First-principles data

Calculations on orthorhombic Tm(OH)2Cl (#62) with r2SCAN+rVV10 yield a m_e* along b of 0.77 m0, an electron mass parallel to the a-axis of 1.0 m0 and a m_e* along c of 1.4 m0.
With r2SCAN shifted to the HSE06 gap, we obtain for Cs3CaHg2F9 (P-3m1) a refractive index in the long-wavelength limit of 1.61, a clamped-ion dielectric permittivity ε(∞) of 2.58, a RI at 589 nm of 1.62, a Δn (long-wavelength limit) of 0.003, a birefringence (λ = 589 nm) of 0.005 and a V_d of 44.